When an O-vacancy–F complex near the SiO2/Si0.75Ge0.25(001) interface (Si0.75Ge0.25 strained to Si) (a-SiO2 side of interface 1, d = 0.4 Å) is calculated with r2SCAN (remark: one site in one model; one charge is only metastable; its depth differs with its charge; the same calculation in HSE06 missed its lab check), the (0/-1) charge transition level above the VBM of Si0.75Ge0.25 is 0.67 eV.
When Y(Al) in GaAl3P4 (P-43m) (ordered alloy, under the most favorable growth conditions for the defect, Δμ_Y = -3.71 eV and Δμ_Al = -1.45 eV relative to the elemental phases) is calculated with r²SCAN with HSE06 band edges (remark: not checked against measurements), the formation energy at the VBM for charge state 0 is 2.35 eV and the formation energy with the Fermi level at midgap is 2.35 eV.
We ran PW6B95-D3(BJ)//ωB97X-D3(BJ) on the reactant complex of the gas-phase ligand exchange Hf(N(CH3)2)3Cp + AlCl3 → Hf(N(CH3)2)3Cl + AlCpCl2 (total electron spin 0) (remark: not checked against measurements) and found that its enthalpy change from the free reactants at 298 K is -199.6 kJ mol⁻¹.
We ran HSE06 (partly with r²SCAN force constants) + T-matrix and Boltzmann transport on Se(Si) in diamond cubic Si (Fd-3m) (zero net charge) (remark: the same calculation in r2SCAN missed its lab check; rough, as its electronic state depends on the k-points; the force constants are rough) and found that its critical defect density nc for a 10% loss of lattice thermal conductivity (LTC) at room temperature is 2.9e+18 cm^-3 and its critical defect density nc for a 50% loss of lattice thermal conductivity (LTC) at room temperature is 5.5e+19 cm^-3.
We ran DD-r²SCAN on N(O) in anatase TiO2 (total spin moment of 1 μB in the +6 charge state and 0 μB in the +5 charge state, with a metastable structure in the +6 charge state) (remark: it has rearranged away from the named sites; one charge is never the lowest (negative U); an unsure charge correction; the host itself traps this carrier about as well) and found that its (6+/5+) thermodynamic transition level above the valence band edge is 0.64 eV and its (6+/5+) thermodynamic transition level below the conduction band edge is 3.33 eV.
When an O atom (bonded to 4 Zn; 2.54 Å from the defect) at interstitial H (charge +1; as a hydroxyl; nearest metals Zn at 2.4 Å, Zn at 2.4 Å, Zn at 2.5 Å, Zn at 2.5 Å and Zn at 2.7 Å) in amorphous oxide of Ga and Zn in the atomic ratio 1:5 is calculated with r2SCAN (remark: not checked against measurements; a learned potential made the glass; without the cell's charged background, about 0.2 eV higher per unit of positive charge; with the core hole its sign may differ), the initial-state O 1s core-level binding energy shift relative to the O average in the defect-free film is -0.27 eV and the change in the atom's initial-state O 1s binding energy on introducing the defect is 0.16 eV.
We ran HSE06 (partly with r²SCAN force constants) + T-matrix on Co(In) in cubic In2O3 (In site (S6), charge +1, total moment 1 μB) (remark: not checked against measurements; the defect's scattering is probably a little low; a charged defect's resonance can depend on the cell's size; leaves out scattering by the defect's spin or reorientation; the change in the bonds probably reaches beyond the atoms calculated) and found that its f_res,min from the phonon scattering phase shifts, sharp or broad resonance is 4.7 THz.
We ran RPBE on BeO (P63mc) (wurtzite structure, in shear on (10-10) along [-12-10], other stresses relaxed) and found that its shear stress based on instantaneous area at a shear strain γ of 1.4% is 2.10 GPa, its shear stress based on instantaneous area at a shear strain γ of 3.5% is 5.22 GPa, its shear stress based on instantaneous area at a shear strain γ of 7% is 10.2 GPa, its shear stress based on instantaneous area at a shear strain γ of 10.5% is 14.7 GPa, its shear stress based on instantaneous area at a shear strain γ of 14% is 18.6 GPa and its shear stress based on instantaneous area at a shear strain γ of 17.5% is 21.7 GPa.
When chlorine atoms randomly occupying cobalt lattice sites in CoSi2 (Fm-3m) (concentration 9% on the cobalt sublattice, 2.9 per 100 sites overall) is calculated with PBEsol (remark: many defects may have changed form on relaxing), the typical nearest-neighbor distance d(Cl–Cl) is 4.76 angstrom, the typical separation of Cl from its nearest Co neighbour is 3.45 angstrom, the typical separation of Cl from its nearest Si neighbour is 2.34 angstrom, the typical nearest-neighbor distance d(Co–Co) is 3.74 angstrom, the typical separation of Co from its nearest Si neighbour is 2.23 angstrom and the typical nearest-neighbor distance d(Si–Si) is 2.55 angstrom.
We ran rev-vdW-DF2 on r²SCAN+rVV10 geometries on the reaction Si-H + HBr → Si-Br + H2 of one molecule with one Si-H bond in non-crystalline SiC hydrogenated to 42 at.% H (cell formula Si40C44H60) (for a single site chosen for its low-energy transition state, bond length 1.5 Å, the Si under attack bound to 1 H and 3 C and the departing H to 1 Si) (remark: barely checked against measurements; the glass is a bond-switching model; probably about 0.2 eV too low, to judge by coupled cluster on molecules) and found that its transition-state energy relative to the gas-phase molecule and pristine glass is 0.39 eV.
We ran r²SCAN ΔSCF on r²SCAN+rVV10 geometries on an O atom (in C9H24N3O3Zr; bonded to H and O) of the adsorbed product of the step O-Zr(NEtMe)3* + O3 → O-Zr(NEtMe)2(NMeCHMe-OOOH)* (earlier: Zr(NEtMe)4 binds at O-H and loses NEtMe as HNEtMe) on α-cristobalite SiO2(101) with 4.9 Q³ silanols/nm² (θ = 0.61 nm⁻²) (remark: not checked against measurements; the product may have lower forms; less sure, as electrons probably drifted into a level that the hole pulls down) and found that its chemical shift ΔEb of the oxygen 1s binding energy relative to oxygen bonded to oxygen in O3 vapour is -2.45 eV and its screening contribution to the O 1s binding energy shift vs. O bonded to O in gaseous O3 is -1.70 eV.
We ran transition-state theory with Eckart tunneling on PBE0-D3(BJ)//ωB97X-D3(BJ) on the gas-phase formation of TiClF3 and SiF(CH3)3 from TiF4 and SiCl(CH3)3 via ligand exchange (remark: not checked against measurements) and found that its common logarithm of the high-pressure limiting rate coefficient in cm³ molecule⁻¹ s⁻¹ at 100 °C is -25.4, its common logarithm of the high-pressure limiting rate coefficient in cm³ molecule⁻¹ s⁻¹ at 200 °C is -23.2, its common logarithm of the high-pressure limiting rate coefficient in cm³ molecule⁻¹ s⁻¹ at 300 °C is -21.7 and its common logarithm of the high-pressure limiting rate coefficient in cm³ molecule⁻¹ s⁻¹ at 400 °C is -20.7.
We ran r²SCAN+rVV10//rev-vdW-DF2 on the reaction Mo((CH3)3CN)2Cl2* → Mo((CH3)3CN)Cl2* + (CH3)3CN* on Mo(110) precovered with 2.3 (CH3)3CN per nm² (simulation cell of 1.75 nm² in the surface plane) (remark: the same calculation in rev-vdW-DF2 missed its lab check on clean surfaces' barriers; the barrier may be too high, as the path starts above the reactants' lowest state) and found that its apparent activation energy relative to the gas-phase reactant is -2.59 eV and its transition-state destabilization relative to the clean surface, both energies referenced to the gas (positive = less stable) is 3.06 eV.
When a Si atom (bonded to 4 O at 1.59 to 1.64 Å; bonded to the added O; 1.8 Å into the amorphous SiO2 from the interface) at interstitial O (charge 0; 0.4 Å into the amorphous SiO2 from the interface) in a stack of amorphous Al2O3 on amorphous SiO2 is calculated with r²SCAN ΔSCF on HSE06 geometries (remark: atoms' shifts narrowly missed their lab check; one small model of the interface; includes a wider rearrangement of the stack; atoms move off their sites; a lower structure may be missing; the frozen core made Si's shifts 12% too large in test molecules), the Si 2p core-level shift (CLS) referenced to the same atom in the defect-free cell is 0.32 eV.
When a Ga atom (bonded to 5 O at 1.81 to 2.09 Å; 2.5 Å from the defect's centre; 0.1 Å into the β-Ga2O3 from the interface) at interstitial H (charge +1; 0.1 Å into the amorphous Al2O3 from the interface) in a stack of amorphous Al2O3 film on a β-Ga2O3(-201) substrate is calculated with HSE06 ΔSCF (remark: atoms' shifts narrowly missed their lab check; one small model of the interface; the glass has partly ordered), the Ga 2p core-level shift (CLS) referenced to the same atom in the defect-free cell is 0.80 eV.
When an In atom (bonded to 6 O; 3.54 Å from the defect) at an O vacancy holding one H (charge -1; as H on metal; the missing O was bonded to 1 In, 1 Ga and 1 Zn; nearest metals In at 1.9 Å, Ga at 2.0 Å, Zn at 2.4 Å, In at 2.5 Å and Ga at 3.0 Å) in amorphous mixed oxide of indium, gallium and zinc in the atomic proportions 3:2:1 is calculated with r2SCAN (remark: such values missed their lab check, which had only other elements; a learned potential made the glass; it may ionize in a larger cell; metals trap two of the electrons, and in HSE06 such forms are almost never as stable as charge +1; includes a lasting rearrangement of the glass), the ¹¹⁵In nuclear quadrupole coupling constant (C_Q) is -108 MHz and the electric field gradient asymmetry parameter is 0.53.
We ran DD-r²SCAN on the (Ca(Ga)–V(O)) defect complex in β-Ga2O3 (O site with 3 Ga neighbours at a mean 1.91 Å and Ga site with 6 O neighbours at a mean 2.00 Å, magnetic moment 0 μ_B at q = +1 and 1 μ_B at q = 0) (remark: one charge is never the lowest (negative U)) and found that its mass-weighted displacement ΔQ between charge states +1 and 0 is 9.34 amu^½ Å and its largest atomic displacement between the +1 and 0 charge states is 1.05 angstrom.
When interstitial rhenium diffusion in Ti2AlC (P6_3/mmc) is calculated with r2SCAN, the magnetic moment of the rhenium atom in the minimum-energy configuration is 0 Bohr magnetons, the ground-state relaxation volume is 10.0 Å^3, the shortest Re-Al distance in the lowest-energy state is 2.40 angstrom and the shortest Re-Ti distance in the lowest-energy state is 2.63 angstrom.
When the (F(O)–F(O)) defect complex in theta-Al2O3 (charge -1, spin 1/2, on the O site with 3 Al at a mean 1.83 Å and the O site with 3 Al at a mean 1.79 Å, about C1 symmetry, nucleus: O with 4 Al at 1.79 to 2.04 Å, 3.08 Å from the atom with the most spin) is calculated with DD-PBE0 on HSE06 geometries, the isotropic ¹⁷O hyperfine constant A_iso is -55.7 MHz, the anisotropic ¹⁷O hyperfine coupling constant b (A∥ = a + 2b) is -5.48 MHz, the CQ(¹⁷O) is -1.29 MHz and the local spin population from Voronoi analysis is 0.048 electrons.
When N on P's site next to a vacancy of In in zinc-blende InP (F-43m) (charge -2, spin 1/2, about Cs symmetry, nucleus: P with 3 In at 2.55 to 2.56 Å, with the most spin) is calculated with HSE06 (remark: the isotropic part lacks core polarization), the smallest-magnitude principal value of the ³¹P hyperfine tensor is 46.0 MHz, the ³¹P principal hyperfine coupling constant (intermediate in magnitude) is 46.3 MHz and the largest-magnitude principal value of the ³¹P hyperfine tensor is 770 MHz.
We ran r2SCAN on C bound to the Ni vacancy in NiSi2 (Fm-3m) (vacancy creation plus C insertion beside 4 Si, CH4 dissociating to supply C and give off H2, removed Ni at the pure element's chemical potential) (remark: not checked against measurements) and found that its heat of solution without zero-point correction is 5.74 eV and its zero-point-corrected energy of solution ΔE_sol is 5.18 eV.
We ran G0W0@r²SCAN + r²SCAN relaxation energies on Mo(Si) in zircon (ZrSiO4) (remark: less sure for a partly filled d or f shell; a charge may not be stable; an unsure finite-size correction; the carriers may be the host's own; the host's gap may be too narrow; not converged with the cell's size; not checked against measurements) and found that its (3−/4−) thermodynamic transition level above the valence band edge is 6.72 eV.
We ran HSE06 on P on Bi's site in rhombohedral Bi2Te3 (R-3m) (remark: this method missed its lab check) and found that its only stable charge state is 0.00 e.
When the aqueous reaction HCl + Ge(OH)(GeH3)2(OGeH3) → GeH3(OH) + GeCl(OH)(GeH3)2 (undissociated molecules at 1 mol/L in pure water, no explicit solvent) is calculated with ωB97M-V/C-PCM//B3LYP-D4 (remark: checked against only a few measurements), the Gibbs free energy change for the reaction at 25 °C is -45.6 kJ mol⁻¹.